Calculated properties

We ran r2SCAN on the Ti4NbGe3 (101) surface (I4/mcm) (6.8 Å film) and found that its density of states within about 0.2 eV of the Fermi level is 0.940 states/eV per atom.
When neutral Vac_As in Ga4AsBi3 (P-43m) (32-atom cell) is calculated with HSE06, the density of states within about 0.4 eV of the Fermi level is 0.347 states/eV per atom.